compound & system & theory & remark & result \\
\hline
scission of surface-bound CH$_{3}$NH into surface-bound CH$_{3}$ and NH on Mo(321) & - & RPBE//rev-vdW-DF2 & - & activation barrier from the adsorbed reactant 1.58 eV \\
the reaction CH3CHCH* → CH2CHCH* + H* on Si-terminated tetragonal WSi2(112) & - & r²SCAN+rVV10//rev-vdW-DF2 & the same calculation in rev-vdW-DF2 missed its lab check & activation barrier from the adsorbed reactant 0.66 eV \\
the reaction RuO2* → RuO* + O* on Ru(0001) precovered with 3.9 O per nm² & 1.02 nm² cell & r²SCAN+rVV10//rev-vdW-DF2 & the same calculation in rev-vdW-DF2 missed its lab check on clean surfaces' barriers; the layer rearranges into a higher form than its reference, and a lower one may exist & activation barrier from the adsorbed reactant 0.53 eV; reverse activation barrier from the separately adsorbed products 0.32 eV \\
the reaction Ru(dmbd)(CO)3* → Ru(CH3C(CH)C(CH2)CH3)(CO)3* + H* on Ru/Si-terminated CsCl-type RuSi(110) precovered with 1.2 dmbd per nm² & 1.7 nm² cell, dmbd: 2,3-dimethylbutadiene & RPBE//rev-vdW-DF2 & the reactant is unbound in this method, so this means little & activation barrier from the adsorbed reactant 1.75 eV \\
SiH$_{2}$N(CH$_{3}$)$_{2}$(a) → N(CH$_{3}$)$_{2}$(a) + SiH$_{2}$(a), CoSi(100), Co/Si termination & - & rev-vdW-DF2 & this method missed its lab check; further bonds break past the saddle & activation barrier from the adsorbed reactant 1.30 eV \\
reaction Rh(C2H4)2(acac)* → Rh(CH3C(O)CHC(CH2)O)(C2H4)2* + H* on Rh(211) & acac: acetylacetonate & r²SCAN+rVV10//rev-vdW-DF2 & the same calculation in rev-vdW-DF2 missed its lab check; the slab's lower magnetic state isn't used & activation barrier from the adsorbed reactant 0.31 eV; energy of the transition state relative to the gas-phase reactant -3.07 eV \\
decomposition of the BN adsorbate to B and N adatoms on mixed Al/Ni-terminated NiAl(110) & - & r²SCAN+rVV10//rev-vdW-DF2 & the same calculation in rev-vdW-DF2 missed its lab check & activation barrier from the adsorbed reactant 1.82 eV \\
fragmentation of surface-bound SiClCH3 into surface-bound CH3 and SiCl on the Si-terminated (021) plane of C49-type TiSi2 (a shortest, b longest) & - & rev-vdW-DF2 & this method missed its lab check & activation barrier from the adsorbed reactant 1.16 eV \\